When an O atom (bonded to 3 Ga; 2.73 Å from the defect) at an O vacancy (charge 0; the missing O was bonded to 3 Ga; nearest metals Ga at 1.6 Å, Ga at 1.6 Å, Ga at 3.0 Å, Ga at 3.1 Å and Ga at 3.8 Å) in amorphous Ga2O3 is calculated with r²SCAN (remark: such values missed their lab check; a learned potential made the glass; the sign means little, as η is near 1), the quadrupole coupling C_Q of ¹⁷O is -3.82 MHz and the field-gradient asymmetry η is 0.90.